Calculated properties

- K₃ScV₂O₈ in #164, neutral vacancy on the O sublattice (v(O)) (2-fold site), 42-atom cell: r²SCAN mean outward shift of the defect site's first shell of neighbours 0.083 Å, largest shift of a host atom 0.254 Å
- ordered W₀.₂Mo₀.₈SSe in #8: rev-vdW-DF2 formation energy -0.84 eV per atom
- Hf₄GaSnN₂ in #187, (11-20) slab, 8.0 Å film: r²SCAN mean distance to the nearest neighbour 2.329 Å, distance between the film's outermost nuclei 6.838 Å, shortest distance between two atoms 2.082 Å
- VCo₄Ga₃, (100)-oriented slab, about 8 Å thick ({110} on the underlying cubic axes): r²SCAN (remark: doubtful) work function 4.75 eV